Calculated properties

Crystal; Space group; System; Method; Remark; Result
substitutional Ge at a site 2.5 Å below the Mo(111) surface; -; -; BEEF-vdW on rescaled rev-vdW-DF2 geometries; the same calculation in rev-vdW-DF2 missed its lab check on pure metals; "substitutional energy of Ge at the Mo site (μ_Ge and μ_Mo from the pure solids) 0.57 eV; energy of segregation from the corresponding site 5.2 Å deep to this site (negative if favorable) 0.13 eV"
H interstitial in amorphous In-Ga-Zn-O (In:Ga:Zn = 10:1:1); -; In–H–In bridge in charge state -1, bonds of 1.85 and 2.28 Å, min. H···O separation 2.57 Å; r2SCAN; "a learned potential made the glass; this method's wavenumbers just missed their lab check"; "top harmonic frequency among the H vibrations 1333 cm^-1; QTAIM charge of H -0.45 e"
bare Si(100), with buckled dimers (p(2×2)); -; "Cl atom (bonded to P; one of 3 alike) of intact adsorbed PCl3, coverage 0.85 per nm²"; r2SCAN ΔSCF on r2SCAN+rVV10 geometries; "not checked against measurements; at best metastable, as a reacted form is lower"; initial-state Cl 2p3/2 chemical shift referenced to P-bonded Cl in the free PCl3 molecule 1.16 eV
amorphous InGaZnO4 with 6.9 OH per nm²; -; "Cl atom (bonded to Si; one of 2 alike) of intact adsorbed Si2Cl6, coverage 0.86 per nm²"; r2SCAN on r2SCAN+rVV10 geometries; "one small patch, and a learned potential made the glass; the surface is metastable, as it has a lower form; at best metastable, as a reacted form is lower; a bond of the surface opens"; "Q_Bader of Cl (ground state) -0.73 e; Bader charge on core-ionised Cl, counting the hole's positive charge 0.02 e; Bader electrons gained by the adsorbate upon core-hole creation (overestimates the charge transfer) 0.16"
amorphous phase of In-Ga-Zn-O with 1:3:2 cation stoichiometry; -; O atom (neighbours Ga at 1.85 Å (which has 4 O), Zn at 1.92 Å (4 O), Zn at 1.93 Å (4 O)), defect-free, melt-quenched sample 2, broadened by 1 eV, energy scale aligned to the experimental peak of ZnO; r2SCAN with a full core hole; "such values missed their lab check; a learned potential made the glass"; "rising-edge energy at 0.25 Mb in the O K-edge absorption spectrum 531.89 eV; center of gravity of the O K-edge absorption from 528 to 548 eV 538.69 eV; 1st peak energy in O K-XANES (of 2 peaks) 534.3 eV; position of the 2nd of 2 oxygen K-edge absorption peaks 543.5 eV"
orthorhombic disilicon dinitride oxide; Cmc21, #36; complex of F incorporated on the O sublattice and the Si vacancy (F_O–V_Si), most stable configuration of each charge state; r2SCAN; not checked against measurements; "relaxation volume of the defect with charge -1, electron chemical potential at the VBM 4.3 Å3; V_rel (q = -1, EF = CBM) -6.3 Å3"
the gas-phase dissociation MoH2F3 → MoH2F2 + F; -; -; B2GP-PLYP-D3(BJ)//ωB97X-D3(BJ); "not checked against measurements; a ground state's spin is unsure"; dissociation energy at 0 K 4.34 eV
adsorbate-free Rh(111); -; "surface Rh atom (bonded to 9 Rh, and to In of the adsorbate; level with the adsorbate-free surface's top heavy atom; one of 3 alike) beside reacted InCl3 (split into ClIn (on Rh) and 2 × Cl (on Rh)), surface coverage 1.01 nm⁻²"; PBEsol ΔSCF on r2SCAN+rVV10 geometries; "its lab check passed, but had no case like this; other products may be lower"; "Fermi-referenced Rh 3d5/2 XPS binding energy calibrated to a single measured peak 306.81 eV; Rh 3d5/2 binding energy shift relative to the substrate peak -0.40 eV"
Cl + Au system (two neutral atoms in free space); -; lowest-energy spin-unrestricted solution found; scalar-relativistic r2SCAN; -; "⟨S**2⟩ at r = 1.3 Å 0.00; ⟨S**2⟩ at r = 1.4 Å 0.00; ⟨S**2⟩ at r = 1.5 Å 0.00; ⟨S**2⟩ at r = 1.6 Å 0.00; ⟨S**2⟩ at r = 1.8 Å 0.00; ⟨S**2⟩ at r = 2 Å 0.00"
dissociation of adsorbed BO into adsorbed B and O on Al-terminated θ-CuAl2(001); -; -; RPBE//rev-vdW-DF2; not checked against measurements; energy of reaction with all species adsorbed separately -0.73 eV
Ar + Re system (two neutral atoms in free space); -; lowest-lying state found, rV(r)/(Z_1Z_2) in atomic units; scalar-relativistic r2SCAN; "not checked against measurements; lacks spin-orbit coupling, which matters here"; "screening function of the repulsive pair potential at 1 Å 0.00728; screening function of the repulsive pair potential at 1.1 Å 0.00519; screening function of the repulsive pair potential at 1.2 Å 0.00373; screening function of the repulsive pair potential at 1.3 Å 0.00269; screening function of the repulsive pair potential at 1.4 Å 0.00194; screening function of the repulsive pair potential at 1.5 Å 0.00140"
methyl-functionalized amorphous SiO2 (model of SiOCH) with 2.8 Si-CH3/nm² and 1.4 OH/nm²; -; reaction phenol → OPh* + H* (by O-H scission, opening one of the surface's Si-O bonds), lateral cell area 1.45 nm², under 10 Pa of gas; transition-state theory on ωB97M-V//r2SCAN+rVV10; "r2SCAN+rVV10 missed its lab check on sticking probabilities; one patch of a glass that a learned potential made; the product can fall back, so it assumes a further step that takes 1 s; the slab may have a lower form"; "common logarithm of the net per-site reaction rate in s⁻¹ at 150 °C, competition from other reactions ignored -4.8; common logarithm of the net per-site reaction rate in s⁻¹ at 250 °C, competition from other reactions ignored -5.5; common logarithm of the net per-site reaction rate in s⁻¹ at 350 °C, competition from other reactions ignored -6.8; common logarithm of the net per-site reaction rate in s⁻¹ at 450 °C, competition from other reactions ignored -7.7"
a single Ru adatom on bare AlN(10-10); -; -; transition-state theory on PBEsol with r2SCAN+rVV10's prefactor; "the same calculation in r2SCAN+rVV10 missed its lab check on barriers; assumes that the spin changes freely along the path; functionals disagree on its spin"; "per-path rate constant for hopping in the direction with the second-lowest barrier at 25 °C 4.2e-16 s⁻¹; per-path rate constant for hopping in the direction with the second-lowest barrier at 100 °C 1.4e-10 s⁻¹; per-path rate constant for hopping in the direction with the second-lowest barrier at 250 °C 0.00029 s⁻¹; per-path rate constant for hopping in the direction with the second-lowest barrier at 400 °C 0.93 s⁻¹"
cubic titanium(III) nitride; Fm-3m, #225; random substitution of titanium by silicon, concentration 12% on the titanium sublattice, 5.8 per 100 sites overall; PBEsol; -; "RMS atomic displacement from lattice sites 0.10 Å; largest principal strain against the perfect crystal at equal volume (in any cell, uncertain by up to 2 points) 0.3 %"
amorphous oxide of In and Zn in the atomic ratio 1:2; -; "Zn atom (bonded to 4 O; 2.91 Å from the defect) at an O vacancy holding two H (charge +2; as one H on metal and a hydroxyl; the missing O was bonded to 2 In and 2 Zn; nearest metals Zn at 2.0 Å, In at 2.1 Å, In at 2.6 Å, Zn at 3.0 Å and Zn at 3.0 Å)"; HSE06 on r2SCAN geometries; "such values missed their lab check; a learned potential made the glass"; ⁶⁷Zn C_Q 26.3 MHz
trisilylamine adsorbed on a free monolayer of h-BN; -; adsorbed without dissociation, 0.74/nm²; r2SCAN+rVV10; -; min. nonbonded d(Si···N), Si in adsorbate, N in surface 3.52 Å
cleavage of hydrogen from surface-bound SiHI3, with SiI3 and H both staying adsorbed, on NiSi2(111) terminated by silicon; -; -; rev-vdW-DF2; -; "Si-H separation at the saddle point for the dissociating bond 1.80 Å; absolute value of the transition-state imaginary frequency, frozen slab 77 cm^-1; net atomic Bader charges summed over the adsorbate in the transition state -0.43 e; ΔZPE‡ (forward) -0.11 eV"
carbon atom replacing sulfur in a free-standing 1T-PtS2 monolayer; -; -; r2SCAN+rVV10; "a lower bound, as the guest's own compounds aren't counted; not checked against measurements"; "formation energy for q = 0, Pt-rich, with μ_C set by graphite 3.24 eV; formation energy for q = 0, S-rich, with μ_C set by graphite 3.79 eV"
polar Pca2₁ phase of HfO2 with 3.12 cat.% Ba and compensating vacancies on 1.56% of O sites; -; cell and ions relaxed to zero stress, single Hf31BaO63 SQS cell, single-domain state, 1 along the long axis, 3 along P measured from the fluorite phase; LDA; not checked against measurements; "piezoelectric stress coefficient e33 -1.51 C/m²; piezoelectric stress coefficient e31 -1.27 C/m²; piezoelectric stress coefficient e32 -1.54 C/m²; piezoelectric stress coefficient e15 -0.17 C/m²; piezoelectric stress coefficient e24 0.62 C/m²"
gas-phase dissociative electron attachment e⁻ + ZrCl2(NEt2) → ZrCl2 + NEt2⁻; -; -; PBE0-D3(BJ)//ωB97X-D3(BJ); not checked against measurements; 0 K thermochemical limit for the reaction 3.42 eV
silyl-transfer reaction MoO2F2 + SiHCl3 → MoO2(SiCl3)F + HF in the gas phase; -; -; transition-state theory with Eckart tunneling on r2SCAN-D4//ωB97X-D3(BJ); not checked against measurements; "log10 of the high-pressure-limit rate constant (cm³ molecule⁻¹ s⁻¹) at 100 °C -38.1; log10 of the high-pressure-limit rate constant (cm³ molecule⁻¹ s⁻¹) at 200 °C -33.2; log10 of the high-pressure-limit rate constant (cm³ molecule⁻¹ s⁻¹) at 300 °C -29.9; log10 of the high-pressure-limit rate constant (cm³ molecule⁻¹ s⁻¹) at 400 °C -27.6"
GeF4 adsorbate on the clean (111) surface of copper; -; adsorbed without dissociation, 1.14/nm²; r2SCAN+rVV10; at best metastable, as a reacted form is lower in r2SCAN+rVV10; "surface preparation energy (distortion to the adsorption geometry) 0.11 eV; adsorbate strain energy (distortion/interaction analysis) 3.87 eV; interaction energy between the deformed adsorbate and the deformed surface -5.13 eV; nonlocal correlation contribution to the adsorption energy (dispersion) -0.37 eV; ΔZPE of adsorption -0.03 eV; highest adsorbate harmonic frequency 722 cm^-1"
Ru; P63/mmc; adsorbed atomic N on the (0001) surface, unreconstructed, with the B step (close-packed, with a triangular microfacet), on the vicinal (01-19) surface with terraces 10.5 Å wide on average, between A and B steps in turn, one N per 8.1 Å of step, with N in the terrace's middle, in an hcp hollow, bonded to 3 Ru of the terrace; PBEsol; converged only to about 0.04 eV; WF shift vs. the pristine surface 0.04 eV
cubic scandium(III) oxide; Ia-3, #206; complex of the O vacancy and the O vacancy (V_O–V_O), most stable configuration of each charge state; DD-r2SCAN; not checked against measurements; "relaxation volume of the defect with charge -1, electron chemical potential at the VBM 1.5 Å3; V_rel (q = -1, EF = CBM) 0.2 Å3"
formation of Si(OH)3(SiH3) and H2 from H2O and SiH(OH)2(SiH3) in aqueous solution; -; solutes in molecular (undissociated) form, 1 M in pure water, implicit solvation only; LC-ωPBE-D3(BJ)/SMD//B3LYP-D4; checked against only a few measurements; ΔG_rxn at 25 °C -86.8 kJ/mol
substrate-free cubic CeO2 film (Fm-3m fluorite phase, (110) orientation, 8 cation layers); -; adsorbate density 4 HF/42 Å² on each face; r2SCAN+rVV10; not checked against measurements; "tensile (+) or compressive (−) surface stress along the cell's 5.43 Å axis 0.08 N/m; τ⊥ (surface stress normal to the 5.43 Å cell edge, tension positive) -0.52 N/m; magnitude of the surface shear stress along the 5.43 Å cell edge 0.05 N/m"
Heusler AlScPd2; -; (001)-oriented single crystal, current direction [110], completely diffuse boundary scattering at the surfaces; r2SCAN + a Boltzmann size-effect model; "not checked against measurements; its bulk resistivity comes from a calculation that missed its lab check; the lattice has imaginary phonons at 295 K in one or more functionals"; "resistivity of a 5 nm wide square wire at 295 K 44.0 μΩ·cm; resistivity of a 10 nm wide square wire at 295 K 31.9 μΩ·cm; resistivity of a 20 nm wide square wire at 295 K 26.1 μΩ·cm"
bare W(110); -; "tetrakis(dimethylamido)molybdenum adsorbed on a full inhibitor layer of butanethiol (bound by BuSH → C4H9* + S* + ½ H2; 2.7 per nm²), less one molecule per cell,, 1.48 nm² cell, gas at 10 Pa"; transition-state theory on optB88-vdW//r2SCAN+rVV10; "not checked against measurements; it binds more strongly between the inhibitors; its electronic state is in doubt; rates may be too high at low temperature; with estimated vibrations"; log10 of the equilibrium fractional coverage by the intact molecule at 250 °C, ignoring reactions -2.2
amorphous oxide of In and Zn in the atomic ratio 5:1; -; "In atom (bonded to 5 O; 3.91 Å from the defect) at interstitial H (charge -1; as H on metal; nearest metals In at 1.9 Å, In at 2.0 Å, In at 2.2 Å, In at 3.2 Å and Zn at 3.3 Å)"; r2SCAN; "not checked against measurements; a learned potential made the glass; usually not the lowest form at this charge; without the cell's charged background, about 0.2 eV higher per unit of positive charge; with the core hole its sign may differ"; "In 1s binding energy shift in the initial-state approximation, relative to the In mean in the pristine film 0.29 eV; change in the atom's initial-state In 1s binding energy on introducing the defect -0.12 eV"
amorphous SiO2 capped with amorphous HfO2 (model no. 2); -; mean line of the regular O atoms inside the amorphous SiO2 in a stack; HSE06 ΔSCF; "one small model of the interface; includes this model's interface dipole"; core-level shift (CLS) of O 1s from its mean binding energy at interior sites of the amorphous HfO2 1.85 eV
gaseous Cu(acac)(NH3)⁺; -; doublet, cation of: (acetylacetonato)(ammine)copper; ωB97X-D3(BJ); -; zero-point vibrational energy (ZPVE) 4.164 eV
In-Lu co-doped wurtzite AlN with 8.33% In and 8.33% Lu on the cation sites; -; fully relaxed Al40In4Lu4N48 supercell, one special quasi-random structure; LDA; the same calculation in r2SCAN+rVV10 missed its lab check; square of the thickness-mode electromechanical coupling factor kt 8.6 %